First-principles data

PBEsol on r²SCAN geometries predicts that interstitial N (2.1 Å into the monoclinic HfO2(010) from the electrode's outer plane; nearest its centre are N at 0.0 Å, Ti at 2.1 Å and Hf at 2.2 Å) in a stack of monoclinic HfO2(010) between TiN(001) electrodes (remark: atoms' shifts narrowly missed their lab check; one small model of the interface; the stack has a lower, rebuilt form; includes a wider rearrangement of the stack; atoms move off their sites) has an initial-state Ti 2p XPS shift produced by the defect at a single atomic site 2.1 Å from its center of 0.18 eV, an average initial-state Hf 4f BE shift due to the defect for 2 atoms 2.2 Å from its center of -0.32 eV, an initial-state Hf 4f XPS shift produced by the defect at a single atomic site 2.3 Å from its center of -0.35 eV, an initial-state Hf 4f XPS shift produced by the defect at a single atomic site 2.4 Å from its center of 0.05 eV, an initial-state O 1s XPS shift produced by the defect at a single atomic site 2.6 Å from its center of -1.25 eV and an initial-state contribution to the defect-induced O 1s binding-energy shift ΔE_B of an individual atom 2.9 Å from the defect center (algebraically lower of 2 distinct shifts at that distance) of -0.56 eV. PBEsol on r²SCAN geometries gives an O vacancy (1.9 Å into the amorphous Al2O3 from the electrode's outer plane; nearest its centre are Ti at 2.2 Å, Al at 2.3 Å and O at 2.5 Å) in a stack of TiN(001)/amorphous Al2O3/TiN(001) with an excess of 5.2 O atoms nm⁻² (remark: atoms' shifts narrowly missed their lab check; one small model of the interface; the stack has a lower, rebuilt form) an initial-state Ti 2p XPS shift produced by the defect at a single atomic site 2.2 Å from its center of -0.41 eV, an initial-state Al 2p XPS shift produced by the defect at a single atomic site 2.3 Å from its center of 0.00 eV, an initial-state O 1s XPS shift produced by the defect at a single atomic site 2.5 Å from its center of 0.19 eV, an initial-state contribution to the defect-induced O 1s binding-energy shift ΔE_B of an individual atom 2.7 Å from the defect center (algebraically lower of 2 distinct shifts at that distance) of 0.19 eV, a defect-induced initial-state O 1s binding-energy shift for one atom 2.7 Å from the defect center (higher-valued of 2 site types at that distance) of 0.54 eV and an initial-state N 1s XPS shift produced by the defect at a single atomic site 2.7 Å from its center of 0.18 eV. PBEsol on r²SCAN geometries predicts that O on N's site (4.3 Å into the electrode from the electrode's outer plane; nearest its centre are O at 0.0 Å, Ti at 2.2 Å and Ti at 2.2 Å) in a stack of TiN(001)/m-ZrO2(010)/TiN(001) stack with 5.5 extra O atoms per nm² (remark: atoms' shifts narrowly missed their lab check; one small model of the interface) has a defect-induced ΔE_B(Ti 2p) (initial state, averaged over 2 atoms 2.2 Å from the defect center, lower of 2 distinct values there) of 0.02 eV, an initial-state ΔBE(Ti 2p) due to the defect (avg. of 2 atoms, higher ΔBE of 2 site types 2.2 Å from defect center) of 0.17 eV, an average initial-state Ti 2p BE shift due to the defect for 2 atoms 2.3 Å from its center of -0.01 eV, an average initial-state N 1s BE shift due to the defect for 2 atoms 2.9 Å from its center of -0.05 eV and an average initial-state N 1s BE shift due to the defect for 8 atoms 3.0 Å from its center of 0.06 eV.